Calculated properties

Formula, System, Theory, Remark, Result
CCHCHC adsorbed on Si-terminated NbSi2(10-12), -, rev-vdW-DF2, this method missed its lab check, ΔE_form (ref. CH₄(g) and H₂(g)) 4.20 eV
polar orthorhombic (Pca21) ZrO₂ with Sb on 6.25% of the cation sites and compensating vacancies on 1.56% of the O sites, "fully relaxed, one Zr₃₀Sb₂O₆₃ SQS, lowest unconstrained polarization switching pathway found for 32 f.u.", r2SCAN, not checked against measurements, "energy barrier to polarisation reversal, ΔE_b 34.0 meV per formula unit"